Computed values

crystal  system  theory  remark  result
dried amorphous SiO2, with strained, exposed Si and 1.4 free OH per nm²  reaction O-H* + Ru(tmm)(CO)3 → O-Ru(CO)3(tmm·H)* (Ru(tmm)(CO)3 = tricarbonyl(trimethylenemethane)ruthenium) at a full inhibitor layer of (dimethylamino)trimethylsilane (bound by SiMe3(NMe2) → SiC3H9* + C2H6N*; 0.7 per nm²), 1.45 nm² cell  r2SCAN+rVV10  not checked against measurements; one patch of a glass that a learned potential made; the slab has a lower form  transition-state energy relative to the separated reactants 0.45 eV; barrier height measured from the adsorbed state 1.20 eV; increase in TS energy caused by the inhibitor, relative to the uninhibited surface, each at its best site 0.23 eV; reaction energy with the products still adsorbed, referenced to the separated reactants -0.77 eV
a-HfO2 slab with 6.7 surface OH per nm²  reaction [C6H6N]* + InMe3 → Me* + [C6H6N]InMe2 (InMe3 = trimethylindium) at a full inhibitor layer of aniline (bound by aniline + OH* → C6H6N* + H2O; 4.2 per nm²), less one molecule per cell,, simulation cell cross-section 1.19 nm²  r2SCAN+rVV10  not checked against measurements; from a constrained structure, not a true saddle; one patch of a glass that a learned potential made; the products lie above the transition state  transition-state energy relative to the separated reactants 0.22 eV
clean W(110) surface  reaction [C4H9S]* + TaCl5 → Cl* + [C4H9S]TaCl4 at a full inhibitor layer of butanethiol (bound by BuSH → C4H9S* + ½ H2; 6.1 per nm²), simulation cell cross-section 1.48 nm²  r2SCAN+rVV10  not checked against measurements; from a constrained structure, not a true saddle  transition-state energy relative to the separated reactants 2.74 eV; barrier height measured from the adsorbed state 3.43 eV
clean Cu(111) surface  reaction Hf(NMe2)4 → C8H23HfN4* + H* (by C-H scission; Hf(NMe2)4 = tetrakis(dimethylamido)hafnium) at a full inhibitor layer of butanoic acid (bound by nPrCOOH → C4H7O2* + ½ H2; 6.1 per nm²), less one molecule per cell,, simulation cell cross-section 1.48 nm²  rev-vdW-DF2//r2SCAN+rVV10  not checked against measurements; an unconfirmed saddle; the inhibitors move aside, over an unknown barrier  transition-state energy relative to the separated reactants 2.02 eV; barrier height measured from the adsorbed state 2.54 eV
bare TiN(100)  reaction [C2H5O]* + Ru(chd)(CO)3 → [C2H5O]Ru(chd)(CO)2* + CO (Ru(chd)(CO)3 = tricarbonyl(1,3-cyclohexadiene)ruthenium) at a full inhibitor layer of ethanol (bound by EtOH → C2H5O* + ½ H2; 6.7 per nm²), 1.78 nm² cell  optB88-vdW//r2SCAN+rVV10  not checked against measurements; from a constrained structure, not a true saddle  transition-state energy relative to the separated reactants 5.18 eV
amorphous Al2O3 with no terminating surface groups  reaction Ru(PhEt)(Et-chd) → Ru(PhEt)* + Et-chd (Ru(PhEt)(Et-chd) = (1-ethyl-1,4-cyclohexadiene)(ethylbenzene)ruthenium), simulation cell cross-section 1.11 nm²  r2SCAN+rVV10  this method missed its lab check on barriers; a higher saddle may lie on the way; a lower path may exist; crowded by its periodic images; one patch of a glass that a learned potential made; the saddle may be that of another motion  transition-state energy relative to the separated reactants 0.12 eV
bare Ru(0001)  reaction Ru(EtCp)2 → C14H17Ru* + H* (by C-H scission; Ru(EtCp)2 = bis(ethylcyclopentadienyl)ruthenium) at a full inhibitor layer of chlorotrimethylsilane (bound by SiMe3Cl → SiC3H8Cl* + ½ H2; 2.5 per nm²), less one molecule per cell,, 1.57 nm² cell  optB88-vdW//r2SCAN+rVV10  not checked against measurements; the inhibitors move aside, over an unknown barrier  transition-state energy relative to the separated reactants -0.24 eV; barrier height measured from the adsorbed state 0.41 eV; increase in TS energy caused by the inhibitor, relative to the uninhibited surface, each at its best site 1.43 eV; reaction energy with the products still adsorbed, referenced to the separated reactants -0.84 eV
Ge(100)-(2×1), with one H on each dimer atom  reaction MoCl5 → MoCl4* + Cl*, 1.28 nm² cell  rev-vdW-DF2//r2SCAN+rVV10  r2SCAN+rVV10 missed its lab check on barriers; a lower path may exist  transition-state energy relative to the separated reactants 0.19 eV
a-Si3N4 with an areal density of 4.3 per nm² for NH2 and 4.3 per nm² for NH  reaction N-H* + SiHCl3 → N-SiHCl2* + HCl, simulation cell cross-section 1.16 nm²  rev-vdW-DF2//r2SCAN+rVV10  r2SCAN+rVV10 missed its lab check on barriers; a lower path may exist; an adduct forms first, over the path's highest saddle; its edge-sharing tetrahedra may be unusually reactive; one patch of a glass that a learned potential made; the slab has a lower form  transition-state energy (relative to the separated reactants, after an earlier step) -0.33 eV; transition-state energy of an earlier step on adsorption (relative to the separated reactants) -0.17 eV